DFT results

RhSi (#62), Ir diffusing by the vacancy mechanism, from Ir_Si plus V_Si, ground-state pair has Ir moved to the Rh sublattice, lattice parameters b < a < c by RPBE on r²SCAN geometries (remark: not checked against measurements; activation energies built on it missed their lab check) -> diffusion barrier along [010] 0.83 eV, upper-bound activation energy for migration in three dimensions 1.62 eV, peak energy of the highest impurity–vacancy exchange step, measured from the most strongly bound impurity–vacancy pair 0.83 eV
inward diffusion of Si at the Al-terminated γ-TiAl(110) surface, indices of the four-atom cell, 1.5 Si atoms/nm², from its most stable site on the surface to that up to 2.15 Å deep by rev-vdW-DF2 (remark: not checked against measurements; metastable, as a structure with a displaced host atom lies lower; a whole plane shifted sideways, so it may depend on the slab's size; a lower route may have been missed; rough, as the saddle is mainly a motion of other atoms; the saddle leads to a state with a displaced host atom) -> ΔZPE‡ 0.02 eV, pre-exponential factor at 300 °C 9.1e+11 s⁻¹
NbSi2 (#180), isolated [2-1-10] wire in vacuum, 1.08 nm in diameter,, 30-atom Nb10Si20 repeat unit, axial transport at 300 K by r²SCAN (remark: not checked against measurements; partly reconstructed from the ideal cut; magnetic here, unlike the bulk, perhaps spuriously; functionals differ widely on its moments; its moments gain little, and may vanish with more k-points; very sensitive to the Fermi level) -> ballistic Landauer conductance at μ − EF = -0.2 eV 3.04 G₀, ballistic Landauer conductance at μ − EF = -0.1 eV 2.29 G₀, ballistic Landauer conductance at μ − EF = +0.1 eV 3.55 G₀, ballistic Landauer conductance at μ − EF = +0.2 eV 2.94 G₀
a rearranged form of bare C54-TiSi2(001), after adsorbing 15.3 N per nm², 1.57 nm² cell by r²SCAN+rVV10 (remark: a rebuilt layer, which a real surface needn't reach) -> mean Bader charge of added N bonded to 2 Si and 1 Ti -2.16 e, mean r_N–Ti for added N bound to 2 Si and 1 Ti 2.009 Å, mean length of the N–Si bonds of added N bonded to 2 Si and 1 Ti 1.713 Å
baddeleyite-type HfO2, (F(O)–Nb(Hf)) defect complex, charge -1, spin 1/2, on the O site with 3 Hf at a mean 2.08 Å, about C1 symmetry, nucleus: Nb with 6 O at 2.10 to 2.28 Å and 1 F at 2.24 Å, part of the defect and with the most spin by HSE06 (remark: transition-metal guests' couplings missed their lab check; this charge is never the stable one; the orbital term is left out, and may be large) -> dipolar ⁹³Nb hyperfine coupling T (A∥ = A_iso + 2T) -71.8 MHz
product complex for the gas-phase ligand-exchange reaction Ta(CH3O)5 + AlCl3 → Ta(CH3O)4Cl + Al(CH3O)Cl2, total electron spin 0 by PW6B95-D3(BJ)//ωB97X-D3(BJ) (remark: not checked against measurements) -> H(298 K) − ΣH(free reactants, 298 K) -253.4 kJ/mol
clean GaAs(110), reaction AsH3(g) → AsH2* + H* (dissociative adsorption; AsH2 goes to the Ga atom and H to the N atom) at two bonded surface atoms (bare Ga and bare N), 1.35 nm² cell by r²SCAN+rVV10 -> d(As–Ga) at the TS (bond formed) 2.91 Å, d(H–N) at the TS (bond formed) 1.47 Å, d(As–H) at the TS (bond cleaved) 1.76 Å, lower bound on the TS imaginary frequency 1167 cm^-1
amorphous oxide with a metal composition of In:Ga:Zn = 1:3:6, Zn atom (bonded to 4 O; 3.28 Å from the defect) at an O vacancy (charge +2; the missing O was bonded to 2 Ga and 2 Zn; nearest metals Zn at 2.1 Å, Ga at 2.5 Å, Zn at 2.5 Å, Ga at 3.3 Å and Ga at 3.3 Å) by HSE06 on r²SCAN geometries (remark: such values missed their lab check; a learned potential made the glass; includes a lasting rearrangement of the glass) -> ⁶⁷Zn quadrupolar coupling constant C_Q 25.9 MHz